Calculated properties

Ta4VGe3 in I4/mcm by r2SCAN -> ⟨V_Bader⟩(Ta) 15.6 Å^3, ⟨V_Bader⟩(V) 11.3 Å^3, ⟨V_Bader⟩(Ge) 17.7 Å^3